Simulation summary

With RS-DDH, we obtain for YKFr$_{2}$Br$_{6}$ (#225) a computed band gap of 6.8 eV.
With LAK, we obtain for Hf3TiC2N2 (Cmmm) (remark: doubtful: it includes the strain energy of another functional's geometry) a formation energy of -1.5 eV/atom.
With OFR2, we obtain for W$_{5}$Nb$_{3}$ (#5) a density of states within about 0.2 eV of the Fermi level of 0.482 states/eV per atom.
Calculations on In$_{5}$Ga$_{2}$As$_{3}$Bi$_{4}$ (#160) (fixed In$_{5}$Ga$_{2}$As$_{3}$Sb$_{4}$ cell) with PBEsol yield a density of states within about 0.4 eV of the Fermi level of 0.129 states/eV per atom.
Calculations on ordered Cd$_{0.6}$Zn$_{0.4}$Te (#44) with PET-OMat-S+D3(BJ) (machine-learned potential) yield a formation energy of -0.4 eV/atom.
With PBEsol, we obtain for ordered CsIn$_{0.5}$Ga$_{0.5}$H$_{2}$ (#38) a hole mass (harmonic mean over directions) of 0.234 m_e, a shear modulus (Hill average) of 7.50 GPa, a Young's modulus (Hill average) of 19.60 GPa, a Poisson's ratio (Hill average) of 0.306 and a longitudinal speed of sound in a polycrystal of 2.586 km/s.
Calculations on HfNb3Se6 (R-3) with MACE-MPA-0 (machine-learned potential) yield a volume of 24 Å³/atom.
Calculations on GaAuLaCa (#216) with HSEsol yield a computed band gap of 0.0 eV.